The recoil ejection of Hf(NH3) from the surface of aminated monoclinic HfO2(001), with 3.8 bridging NH2 and 3.8 bridging OH per nm², then modified (added HF: 0.9 per nm²) (simulated at 0 K in a 1.06 nm² cell, one trajectory: Hf(NH3) (5 Hf-O and 1 Hf-F bonds to the surface, Hf 2.72 Å below the highest atom) kicked as a whole along the outward normal with 19.27 eV, the departing fragment being the kicked atoms plus any ligands held on them, less any that have broken away) was studied in r²SCAN molecular dynamics (remark: may be off, as the trajectory didn't conserve energy well), where its out-of-plane kinetic energy of the departing fragment at 412.73 fs equals 0.71 eV and its out-of-plane kinetic energy of the departing fragment at 442.15 fs equals 0.96 eV.